Simulation summary

DFT (LDA) run on ZnMg3Ca2 (R-3m, no. 166), Au replacing Zn, 1 in 4 finished: density of states within about 0.4 eV of the Fermi level = 0.657 states/eV per atom
HSE12s run on Al3Ga2Zr (001) (C2/c, no. 15), 3.9 Å film finished: density of states within about 0.2 eV of the Fermi level = 0.360 states/eV per atom
DFT (r2SCAN) run on LaSrNaBr6 (P3, no. 143) finished: lattice constant a = 8.072 Å, lattice constant c = 4.693 Å
vdW-DF-C09 run on Cu3AsS4 (P-43m, no. 215), In replacing As, 1 in 4 (remark: doubtful: it includes the strain energy of another functional's geometry) finished: substitution energy = -1.33 eV
DFT (r2SCAN) run on La10Sn4O3 (I4/mmm) finished: density of states within about 0.4 eV of the Fermi level = 0.843 states/eV per atom
DFT (r2SCAN) run on K4ICl3 (Pm-3m, no. 221) finished: bulk modulus = 16 GPa
DFT (r2SCAN) run on RuSrPF (101) (P4/nmm, no. 129), 14.5 Å film finished: work function = 3.89 eV
DFT (r2SCAN) run on Ca2Pt3NiSi4 (P-4m2), neutral Pt vacancy (4-fold site), 30-atom cell finished: mean outward shift of the defect site's first shell of neighbours = -0.114 Å, largest shift of a host atom = 0.159 Å